Simulation summary

amorphous InGaZnO4 (a-InGaZnO4), O atom (neighbours Ga at 1.82 Å (which has 4 O), Zn at 1.97 Å (3 O), In at 2.09 Å (5 O); 2.41 Å from the defect) at an O vacancy (charge 0; the missing O was bonded to 1 In, 1 Ga and 1 Zn; nearest metals Zn at 1.7 Å, Ga at 1.7 Å, In at 2.5 Å, Ga at 2.6 Å and In at 2.9 Å), 1 eV broadening, energies calibrated against the measured ZnO peak by r2SCAN with a full core hole (remark: not checked against measurements; a learned potential made the glass; includes a lasting rearrangement of the glass) → peak cross-section of the O K-edge absorption (1st of 2 peaks) 1.19 Mb, peak cross-section of the O K-edge absorption (2nd of 2 peaks) 0.44 Mb
amorphous mixed oxide of indium, gallium and zinc in the atomic proportions 5:1:3, O atom (neighbours Ga at 1.89 Å (which has 5 O), Zn at 2.06 Å (5 O), In at 2.10 Å (6 O), In at 2.12 Å (5 O)), pristine, quenched model 3, 1 eV broadening, energies calibrated against the measured ZnO peak by r2SCAN with a full core hole (remark: not checked against measurements; a learned potential made the glass) → peak cross-section of the O K-edge absorption (1st of 4 peaks) 1.16 Mb, peak cross-section of the O K-edge absorption (2nd of 4 peaks) 0.60 Mb, peak cross-section of the O K-edge absorption (3rd of 4 peaks) 0.60 Mb, peak cross-section of the O K-edge absorption (4th of 4 peaks) 0.59 Mb
amorphous In-Ga-Zn oxide (In:Ga:Zn = 3:1:1), O atom (neighbours Ga at 1.88 Å (which has 4 O), In at 2.17 Å (6 O), In at 2.24 Å (6 O), In at 2.38 Å (5 O)), defect-free, quenched sample 1, 1 eV broadening, energy scale calibrated to ZnO's measured peak by r2SCAN with half a core hole (remark: not checked against measurements; a learned potential made the glass) → peak cross-section of the O K-edge absorption (1st of 2 peaks) 1.37 Mb, peak cross-section of the O K-edge absorption (2nd of 2 peaks) 0.80 Mb
amorphous mixed oxide of indium, gallium and zinc in the atomic proportions 4:2:3, O atom (of a hydroxyl; neighbours In at 2.08 Å (which has 6 O), In at 2.18 Å (5 O), Zn at 2.27 Å (5 O); H at 1.010 Å; 1.01 Å from the defect) at interstitial H (charge +1; as a hydroxyl; nearest metals Zn at 2.5 Å, Zn at 2.5 Å, In at 2.5 Å, Ga at 2.8 Å and Ga at 2.8 Å), 1 eV broadening, energies calibrated against the measured ZnO peak by LAK with a full core hole on r2SCAN geometries (remark: not checked against measurements; a learned potential made the glass) → peak cross-section of the O K-edge absorption (1st of 3 peaks) 0.54 Mb, peak cross-section of the O K-edge absorption (2nd of 3 peaks) 0.70 Mb, peak cross-section of the O K-edge absorption (3rd of 3 peaks) 1.11 Mb
amorphous In-Ga oxide (In:Ga = 1:1), O atom (neighbours Ga at 1.82 Å (which has 5 O), In at 2.04 Å (6 O), In at 2.13 Å (6 O)), defect-free, quenched sample 2, rearranged to a lower form, 1 eV broadening, energy scale calibrated to ZnO's measured peak by r2SCAN with half a core hole (remark: not checked against measurements; a learned potential made the glass) → peak cross-section of the O K-edge absorption (1st of 2 peaks) 0.93 Mb, peak cross-section of the O K-edge absorption (2nd of 2 peaks) 1.20 Mb
amorphous mixed oxide of indium, gallium and zinc in the atomic proportions 2:1:2, O atom (neighbours Zn at 1.93 Å (which has 4 O), In at 2.07 Å (4 O), Zn at 2.14 Å (5 O), In at 2.55 Å (5 O)), 1 eV broadening applied, energies calibrated with the experimental ZnO peak, for defect-free quenched realization 1 after reorganising to a lower-energy structure by r2SCAN with half a core hole (remark: not checked against measurements; a learned potential made the glass) → peak cross-section of the O K-edge absorption (1st of 4 peaks) 1.01 Mb, peak cross-section of the O K-edge absorption (2nd of 4 peaks) 0.90 Mb, peak cross-section of the O K-edge absorption (3rd of 4 peaks) 1.04 Mb, peak cross-section of the O K-edge absorption (4th of 4 peaks) 0.42 Mb